DFT results

Crystal & Method & Result \\
\hline
Cmcm NiB(111) on Pmc21 AlGaN2(010) [wurtzite (10-10)], fit 3 & r2SCAN+rVV10 & shortest nearest-neighbour distance across the interface 1.39 Å; interface dipole potential step ΔV 0.909 eV \\
Pm-3m RuAl(100) on Pbam PbZrO3(001) & r2SCAN+rVV10 & shortest nearest-neighbour distance across the interface 2.04 Å; interface dipole potential step ΔV 0.822 eV \\
Sc4C3(100) (I-43d) with a Nb3Sn(100) (Pm-3n) overlayer & r2SCAN+rVV10 & shortest nearest-neighbour distance across the interface 2.05 Å \\
MoO2(101) (P4_2/mnm) with a PdTe(0001) (P6_3/mmc) overlayer & r2SCAN+rVV10 & shortest nearest-neighbour distance across the interface 2.63 Å \\
Si(111) (Fd-3m) with a ScCl3(0001) (R-3) overlayer & r2SCAN+rVV10 & shortest nearest-neighbour distance across the interface 2.96 Å \\
KZnF3(110) (Pm-3m) with a Nb2AlC(0001) (P6_3/mmc) overlayer, fit 2 & r2SCAN+rVV10 & shortest nearest-neighbour distance across the interface 2.17 Å; interface dipole potential step ΔV -0.0292 eV \\
KI(100) (Fm-3m) with a TiN(100) (Fm-3m) overlayer & r2SCAN+rVV10 & shortest nearest-neighbour distance across the interface 3.25 Å; interface dipole potential step ΔV 0.359 eV \\
MgAl2C2(0001) (P-3m1) with a Si(111) (Fd-3m) overlayer & r2SCAN+rVV10 & shortest nearest-neighbour distance across the interface 1.92 Å \\
AlInAs2(100) (P-4m2) [zincblende (110)] with a V(110) (Im-3m) overlayer & r2SCAN+rVV10 & shortest nearest-neighbour distance across the interface 2.49 Å; interface dipole potential step ΔV 0.721 eV \\
NaHoS2(0001) (R-3m) with a Ta2Se(001) (P4/nmm) overlayer & r2SCAN+rVV10 & shortest nearest-neighbour distance across the interface 2.92 Å; interface dipole potential step ΔV 0.665 eV \\
P4/nmm TaMoN(001) on R-3c AlF3(01-12) & r2SCAN+rVV10 & shortest nearest-neighbour distance across the interface 2.11 Å; interface dipole potential step ΔV -3.75 eV \\
KLaO2(10-14) (R-3m) with an AlB2(10-11) (P6/mmm) overlayer & r2SCAN+rVV10 & shortest nearest-neighbour distance across the interface 1.74 Å; interface dipole potential step ΔV 2.25 eV \\